Computed values

compound; system; theory; remark; result
a-Al2O3 with OH coverage of 7.2 nm⁻²; "surface Al atom (bonded to 5 O, and to N of the adsorbate; 1.9 Å below the adsorbate-free surface's top heavy atom) beside intact adsorbed benzotriazole, coverage 0.90 per nm²"; PBEsol ΔSCF on r2SCAN+rVV10 geometries; "its lab check passed, but had no case like this; one small patch, and a learned potential made the glass; the surface is metastable, as it has a lower form"; core-level Al 2p3/2 binding-energy shift (relative to the substrate's own line) 0.50 eV
bare RuAl (110) substrate; "surface Al atom (bonded to 6 Ru and 2 Al, and to Cl and Mo of the adsorbate; level with the adsorbate-free surface's top heavy atom) beside reacted MoCl5 (split into Cl4Mo (on Al and Ru) and Cl (on Al and Ru)), coverage 1.00 per nm²"; PBEsol ΔSCF on r2SCAN+rVV10 geometries; "its lab check passed, but had no case like this; other products may be lower"; core-level Al 2p3/2 binding-energy shift (relative to the substrate's own line) 0.62 eV
bare NiAl (110) substrate; "surface Al atom (bonded to 6 Ni and 4 Al, and to Co of the adsorbate; level with the adsorbate-free surface's top heavy atom) beside intact adsorbed Co(CO)3(NO), coverage 1.08 per nm²"; r2SCAN ΔSCF on r2SCAN+rVV10 geometries; its lab check passed, but had no case like this; "core-level Al 2p3/2 binding-energy shift (relative to the substrate's own line) -0.04 eV; initial-state part of the Al 2p3/2 shift (relative to the substrate's own line) 0.11 eV; final-state (screening) part of the Al 2p3/2 shift (relative to the substrate's own line) -0.15 eV"
AlN(10-10) surface with every topmost Al capped by one NH2 and every topmost N by one H; "Al atom (in C4H10Al; bonded to 2 C, and to 2 N of the surface) of the adsorbed product of the step N-H* + AlEt3 → N-AlEt2* + C2H6, coverage 1.08 per nm²"; HSE06 ΔSCF on r2SCAN+rVV10 geometries; "its lab check passed, but had no case like this; the product may have lower forms"; core-level Al 2p3/2 binding-energy shift (relative to the substrate's own line) -0.34 eV